Calculated properties

When Ba$_3$CuAg in C2/m, No. 12 is calculated with r2SCAN+rVV10, the elastic constant (C11) is 22.9 GPa, the elastic constant (C12) is 8.7 GPa, the elastic constant (C13) is 9.4 GPa, the elastic constant (C22) is 30.9 GPa, the elastic constant (C23) is 7.0 GPa and the elastic constant (C33) is 26.7 GPa.
When Gd2Fe17N3 in R-3m is calculated with r2SCAN, the elastic constant (C11) is 256 GPa, the elastic constant (C12) is 92.2 GPa, the elastic constant (C13) is 92.6 GPa, the elastic constant (C33) is 323 GPa, the elastic constant (C44) is 85.3 GPa and the elastic constant (C14) is -0.5 GPa.